Calculated properties

According to hybrid DFT (HSE06), the point defect $\mathrm{Si_{N}}$ in cubic Hf$_3$N$_4$ [#220] (remark: further charges may be stable) has a transition level above valence band (+3/+1) of 1.08 eV, a transition level below conduction band (+3/+1) of 0.87 eV, a transition level above valence band (+1/-1) of 1.43 eV and a transition level below conduction band (+1/-1) of 0.52 eV. At the DFT (r2SCAN) level, the (101) surface of Ba2P2O7 [Pnma] (ending in Ba over BaO2 and PO3) shows a surface energy of 0.72 J/m². According to DFT (r2SCAN), a single lanthanum impurity atom in Cu3Ti-type Cu$_3$Sn (remark: it replaces Sn) has a heat of solution at saturation of 3.00 eV and a change of volume of 16.9 Å³ per solute atom. According to DFT (r2SCAN), a (201)-oriented surface of Sc$_4$GeTe$_3$ [#65] (Sc termination above Sc$_2$GeTe$_3$) has an outer atoms move out from slab middle (Sc) of -0.39 Å. According to r2SCAN with HSE06 band edges, the point defect $\mathrm{La_{Ca}}$ in monoclinic Sr$_2$CaWO$_6$ (remark: further charges may be stable) has a unpaired electrons (charge +1) of 0.00 and a unpaired electrons (charge 0) of 1. At the r2SCAN with HSE06 band edges level, the point defect $\mathrm{H_{i}}$ in pyrite-type GeN$_2$ (at the allowed chemical potentials that minimize its formation energy) shows a formation energy with Fermi level in mid gap of 2.96 eV. According to DFT (r2SCAN), the (001) surface of YZrAs [I4/mmm] (ending in Y over As) has a work function of 2.59 eV. At the r2SCAN with HSE06 band edges level, the point defect $\mathrm{F_{Se}}$ in Cu$_3$VSe$_4$ [#215] shows a transition level above valence band (+1/0) of 0.62 eV, a transition level below conduction band (+1/0) of 1.11 eV, a transition level above valence band (0/-1) of 1.26 eV and a transition level below conduction band (0/-1) of 0.48 eV. At the DFT (r2SCAN) level, the $\mathrm{Cd_{Ga}}$–$\mathrm{Mg_{Ga}}$ pair in hexagonal GaN shows a binding energy (positive if they attract) (Cd_Ga(0) + Mg_Ga(-1) → Cd_Ga–Mg_Ga(-1)) of 0.03 eV and a binding energy (positive if they attract) (Cd_Ga(-1) + Mg_Ga(-1) → Cd_Ga–Mg_Ga(-2)) of -0.49 eV. At the hybrid DFT (HSE06) level, the point defect $\mathrm{W_{Hf}}$ in monoclinic HfO$_2$ [#14] (remark: some electrons of W_Hf(-3) may be the host's own) shows a transition level above valence band (-1/-3) of 5.53 eV and a transition level below conduction band (-1/-3) of 0.15 eV. At the hybrid DFT (HSE06) level, a (100)-oriented surface of RuAsTe [#14] (Te termination above Ru, from the bulk band edges) shows an ionization energy of 5.41 eV. According to DFT (r2SCAN), the (001) surface of MgNi2Sn2 [Pmmn] (ending in Ni over Sn and, on the other side, ending in MgSn over Ni) has a mean surface energy of 1.18 J/m² and a mean tensile surface stress averaged over directions of 0.0 N/m.